Task: estimate the HSE06 result for Ir₂CuZn (P4mm) (+1.5% uniaxial strain along [100]).
Answer: volume per atom 13.6 Å³ per atom

Task: estimate the PET-MAD-S 1.6 (machine-learned potential) result for Y₄CSeS₂ (P2/m).
Answer: volume per atom 20.9 Å³ per atom